- rock-salt HfN [Fm-3m]: the RPA on two polymorphs (on r2SCAN's orbitals) RPA energy relative to the other polymorph 31 meV/atom